DFT results

Th2N2Se in P-3m1, No. 164, under uniaxial strain of -2% in the [1-100] direction by r2SCAN -> static k value 21.3
ordered Al0.6Ga0.4As in Imm2, No. 44 by r2SCAN -> lowest zone-center optical phonon frequency (negative if imaginary) 68.25 cm⁻¹
MgPt2Al in I4/mmm, No. 139 by LDA -> computed energy band gap 0.00 eV
Mg2CdZn2Te5 in R3m, No. 160 by PET-OMat-S (machine-learned potential) (remark: without LO-TO splitting) -> highest optical phonon frequency at Γ 273 cm⁻¹